First-principles data

The (101) facet of CuGe2As3 (space group Cc) (slab: large) was studied in RPBE, where its DFT-RPBE adsorption energy E_ads of H equals -0.30 eV.

SnTe3 (space group P21/m) was studied in DFT (r2SCAN), where its volume per atom equals 35.3 Å^3/atom.

Within DFT (r2SCAN), Nb2Sb4O15 (space group P21) is found to have a bulk modulus K of 56 GPa.

Within DFT (r2SCAN), Cs12RhIr3F28 (space group Immm) is found to have a volume per atom of 20.5 Å^3/atom.

MgMnZr2O6 (space group R3) was studied in r²SCAN+U, where its bulk modulus K equals 155 GPa.

AgAuTeS3 (space group P21/m) was studied in DFT (r2SCAN), where its volume per atom equals 23.3 Å^3/atom.

Within DFT (r2SCAN), the (10-11) surface of Ti2Ni3Zn (space group P63/mmc) is found to have a specific surface energy of 2.10 J/m².

Within r²SCAN+U, BaCu8Mg2V6O26 (space group Pm) is found to have a D_calc of 4.46 g cm⁻³ and an E_hull (compound itself excluded from the hull) of 19 meV atom⁻¹.

Within r²SCANh, LuBi7Ge6O24 (space group R3) is found to have a computed electronic band gap of 4.95 eV.

Within r²SCANh, Sn24Ge7O37(SO3) (space group P1) is found to have a computed electronic band gap of 2.64 eV.

dolomite-type SrSn(BO3)2 (space group R-3) (start: r²SCAN) was studied in GW (G0W0@r²SCAN), where its computed electronic band gap equals 6.93 eV.

Within DFT (r2SCAN), Zr15WO32 (space group P1) is found to have a shear modulus of 112 GPa and a Young's modulus (Y) of 289 GPa.